Computed values

monoclinic Cl2F2Ti (P2/c, no. 13), at p = 4.5 GPa; DFT-PBEsol; computed direct gap Eg,dir: 2.587 eV
orthorhombic Mo2Pb3Sn (Fmm2, no. 42); DFT (r2SCAN); ρ_calc: 11.60 g/cm^3; average distance from each atom to its closest neighbor: 2.888 Å; lattice parameter a: 5.487 Å; b: 9.808 Å; lattice parameter c: 9.921 Å; average nearest-neighbor distance around Sn (CN = 15): 3.363 Å
LaBrClI (Pm), +1.12% shear strain between [100] and [010]; hybrid DFT (HSE06); computed bandgap energy: 3.92 eV
β-As2Co2O7; HISS (remark: without LO-TO splitting); highest Γ-point phonon frequency: 1073 1/cm
CaAl2Se4 (I422); DFT-PBEsol; lowest zone-center optical phonon frequency (negative if imaginary): 58.97 1/cm; mean high-frequency relative permittivity: 6.408; polarization-averaged long-wavelength refractive index: 2.531; birefringence (ne − no): 0.208
AsNO (P-4), on the lattice of PNO; AM05; computed bandgap energy: 2.03 eV
BaSnSb2O8 (P-3m1); DFT-PBEsol (remark: doubtful: two programs disagree under PBEsol); birefringence (ne − no): -0.091
MgCdSeS (I41md); DFT-PBEsol (remark: doubtful); conduction-band effective mass: 0.26 m_0
monoclinic Mg4S4SeTeZn2 (Cm, no. 8); PET-OMat-S (machine-learned potential); average volume per atom: 24.3 Å³/atom
cubic perovskite BaMoO3 (Pm-3m), +1% uniaxial strain along [001], other dimensions held; DFT-PBEsol (remark: without LO-TO splitting); highest Γ-point phonon frequency: 550 1/cm
In2Al3As4Sb (R3m); DFT-PBEsol; elastic modulus C13: 33.49 GPa; elastic modulus C33: 117.1 GPa; elastic modulus C44: 27.47 GPa; polycrystalline Poisson's ratio ν (Hill average): 0.280; hardness (Vickers, empirical estimate): 4.720 GPa; isotropic aggregate VP: 4.689 km s⁻¹
tetragonal AgCdTiZn (P4mm, no. 99); optB86b-vdW; average volume per atom: 16.9 Å³/atom